Crystal, Space group, Theory, Total DOS at the Fermi energy calculated with SOC [per eV per atom]
tetragonal KEuCu2Te4, "P4mm, no. 99", r2SCAN+rVV10, 0.46
monoclinic Mn2Au4Zn3, "C2/m, no. 12", r2SCAN, 0.38
monoclinic CeVOTe2, "C2/m, no. 12", r2SCAN, 0.66
monoclinic La3BiNTe, "P21/m, no. 11", r2SCAN+rVV10, 0.48